{"formula": "CaCrF5", "sg": "C2/c", "case": "(001) surface, ending in half a plane of CaF over F", "xc": "r2SCAN+U", "perpendicular relaxation of the outermost fluorine atoms away from the slab's central plane [Å]": -0.01, "perpendicular relaxation of the outermost calcium atoms away from the slab's central plane [Å]": -0.86}
{"formula": "monoclinic MgY2Zn4", "sg": "C2/m", "case": "(100)-oriented surface, top layer half a plane of Mg, then Zn", "xc": "r2SCAN meta-GGA", "perpendicular relaxation of the outermost magnesium atoms away from the slab's central plane [Å]": -0.17}
{"formula": "orthorhombic GaPdSc", "sg": "Pnma", "case": "(100)-oriented surface, top layer Sc, then Ga", "xc": "r2SCAN meta-GGA", "perpendicular relaxation of the outermost scandium atoms away from the slab's central plane [Å]": -0.29}
{"formula": "monoclinic MnO8S2", "sg": "C2/m", "case": "(010)-oriented surface, top layer 2 O, then MnS2O4", "xc": "r2SCAN+U+rVV10", "perpendicular relaxation of the outermost oxygen atoms away from the slab's central plane [Å]": 0.03}
{"formula": "Ga", "sg": "Cmce", "case": "(100) surface, ending in Ga over Ga", "xc": "r2SCAN meta-GGA", "perpendicular relaxation of the outermost gallium atoms away from the slab's central plane [Å]": -0.03}
{"formula": "α-CoO4S", "case": "(001)-oriented surface, top layer half a plane of Co, then O", "xc": "r2SCAN+U", "perpendicular relaxation of the outermost cobalt atoms away from the slab's central plane [Å]": -0.35}
{"formula": "Y3AgO6", "sg": "P-1", "case": "(1-10) surface, ending in O over O and O", "xc": "r2SCAN meta-GGA", "perpendicular relaxation of the outermost oxygen atoms away from the slab's central plane [Å]": -0.01}
{"formula": "Ca3(BO3)2", "sg": "R-3c", "case": "(0001) surface, ending in BO3 over 3 Ca", "xc": "r2SCAN meta-GGA", "perpendicular relaxation of the outermost oxygen atoms away from the slab's central plane [Å]": -0.12, "perpendicular relaxation of the outermost boron atoms away from the slab's central plane [Å]": -0.10}
{"formula": "lisiguangite (BiCuPtS3)", "case": "(001)-oriented surface, top layer Cu, then 2 S", "xc": "r2SCAN meta-GGA", "perpendicular relaxation of the outermost copper atoms away from the slab's central plane [Å]": -0.53}
{"formula": "trigonal BaMo2O8Zn", "sg": "P-3m1", "case": "(10-10)-oriented surface, top layer O (out of MoO2), then MoO (out of MoO2) and 2 O", "xc": "r2SCAN meta-GGA", "perpendicular relaxation of the outermost oxygen atoms away from the slab's central plane [Å]": -0.18}
{"formula": "triclinic AgFeO7V2", "sg": "P-1", "case": "(010)-oriented surface, top layer O, then AgFeO2, O and O", "xc": "r2SCAN+U", "perpendicular relaxation of the outermost oxygen atoms away from the slab's central plane [Å]": -0.14}
{"formula": "cubic CoCr4NiS8", "sg": "F-43m", "case": "(310)-oriented surface, top layer half a plane of S, then Cr (out of NiCoCr2), half a plane of S, half a plane of Cr2S4, half a plane of S, NiCoCr (out of NiCoCr2), half a plane of S and Cr2S4", "xc": "r2SCAN meta-GGA", "perpendicular relaxation of the outermost sulfur atoms away from the slab's central plane [Å]": -0.05}
{"formula": "orthorhombic NbO3Sr", "case": "(100)-oriented surface, top layer O, then SrNbO", "xc": "r2SCAN meta-GGA", "perpendicular relaxation of the outermost oxygen atoms away from the slab's central plane [Å]": -0.30}
{"formula": "Ca2MgSb2", "sg": "Cmc21", "case": "(010) surface, ending in Ca over Sb", "xc": "r2SCAN+rVV10", "perpendicular relaxation of the outermost calcium atoms away from the slab's central plane [Å]": -0.29}
{"formula": "monoclinic ordered TiGe0.5Si0.5", "sg": "P21/m", "case": "(001)-oriented surface, top layer Ge, then Ti", "xc": "r2SCAN meta-GGA", "perpendicular relaxation of the outermost germanium atoms away from the slab's central plane [Å]": -0.01}
{"formula": "orthorhombic BaF4Fe", "sg": "Cmc21", "case": "(100)-oriented surface, top layer half a plane of BaF4Fe, then BaF4Fe", "xc": "r2SCAN+U", "perpendicular relaxation of the outermost iron atoms away from the slab's central plane [Å]": -0.16, "perpendicular relaxation of the outermost barium atoms away from the slab's central plane [Å]": -0.11}
{"formula": "monoclinic O5VY2", "sg": "C2/c", "case": "(20-1)-oriented surface, top layer O, then O", "xc": "r2SCAN+U", "perpendicular relaxation of the outermost oxygen atoms away from the slab's central plane [Å]": -0.38}
{"formula": "tetragonal HfRh4Y3", "sg": "P4/mmm", "case": "(110)-oriented surface, top layer HfRh4Y3, then HfRh4Y3", "xc": "r2SCAN meta-GGA", "perpendicular relaxation of the outermost yttrium atoms away from the slab's central plane [Å]": 0.21, "perpendicular relaxation of the outermost hafnium atoms away from the slab's central plane [Å]": -0.22}
{"formula": "orthorhombic As2GeK2", "sg": "Ibam", "case": "(130)-oriented surface, top layer K, then As and As", "xc": "r2SCAN+rVV10", "perpendicular relaxation of the outermost potassium atoms away from the slab's central plane [Å]": -0.06}
{"formula": "monoclinic CaMnO6Si2", "sg": "C2/c", "case": "(010)-oriented surface, top layer 2 O, then Ca", "xc": "r2SCAN+U", "perpendicular relaxation of the outermost oxygen atoms away from the slab's central plane [Å]": -0.04}
{"formula": "orthorhombic SnTi3", "case": "(010)-oriented surface, top layer Ti, then Sn", "xc": "r2SCAN meta-GGA", "perpendicular relaxation of the outermost titanium atoms away from the slab's central plane [Å]": -0.12}
{"formula": "BaNd2CoS5", "sg": "I4/mcm", "case": "(102) surface, ending in Nd over S", "xc": "r2SCAN meta-GGA", "perpendicular relaxation of the outermost neodymium atoms away from the slab's central plane [Å]": -0.38}
{"formula": "hexagonal As2NiZr2", "sg": "P63/mmc", "case": "(10-10)-oriented surface, top layer As (out of Zr2As), then 2 Zr (out of Zr2As) and Ni2As2", "xc": "r2SCAN meta-GGA", "perpendicular relaxation of the outermost arsenic atoms away from the slab's central plane [Å]": -0.07}
{"formula": "hexagonal Ca3In3IrSn2", "sg": "P-62m", "case": "(10-10)-oriented surface, top layer Ca, then Sn", "xc": "r2SCAN meta-GGA", "perpendicular relaxation of the outermost calcium atoms away from the slab's central plane [Å]": -0.09}
{"formula": "rhombohedral HfMnO3", "sg": "R-3", "case": "(10-14)-oriented surface, top layer O, then 2 O", "xc": "r2SCAN+U", "perpendicular relaxation of the outermost oxygen atoms away from the slab's central plane [Å]": -0.07}
{"formula": "monoclinic CuLa4O7", "sg": "C2/m", "case": "(20-1)-oriented surface, top layer O, then La", "xc": "r2SCAN meta-GGA", "perpendicular relaxation of the outermost oxygen atoms away from the slab's central plane [Å]": -0.13}
{"formula": "rhombohedral LaFeO3", "sg": "R-3c", "case": "(10-11) surface, ending in half a plane of LaO over O", "xc": "r2SCAN+U", "perpendicular relaxation of the outermost lanthanum atoms away from the slab's central plane [Å]": -0.07, "perpendicular relaxation of the outermost oxygen atoms away from the slab's central plane [Å]": -0.32}
{"formula": "monoclinic O7Sc2Zr2", "sg": "C2/m", "case": "(111)-oriented surface, top layer O, then O and Sc", "xc": "r2SCAN meta-GGA", "perpendicular relaxation of the outermost oxygen atoms away from the slab's central plane [Å]": -0.12}
{"formula": "tetragonal CrMo4Si3", "sg": "I4/mcm", "case": "(100)-oriented surface, top layer Mo, then Si", "xc": "r2SCAN meta-GGA", "perpendicular relaxation of the outermost molybdenum atoms away from the slab's central plane [Å]": -0.31}
{"formula": "rhombohedral CCaN2", "sg": "R-3m", "case": "(10-14)-oriented surface, top layer N, then CaC", "xc": "r2SCAN meta-GGA", "perpendicular relaxation of the outermost nitrogen atoms away from the slab's central plane [Å]": -0.27}
{"formula": "AuSn", "sg": "Pnma", "case": "(210) surface, ending in AuSn over AuSn", "xc": "r2SCAN meta-GGA", "perpendicular relaxation of the outermost tin atoms away from the slab's central plane [Å]": -0.17, "perpendicular relaxation of the outermost gold atoms away from the slab's central plane [Å]": -0.09}
{"formula": "C14 TiZn2", "sg": "P63/mmc", "case": "(10-10) surface, ending in Ti2Zn over 2 Zn", "xc": "r2SCAN meta-GGA", "perpendicular relaxation of the outermost titanium atoms away from the slab's central plane [Å]": -0.22, "perpendicular relaxation of the outermost zinc atoms away from the slab's central plane [Å]": 0.11}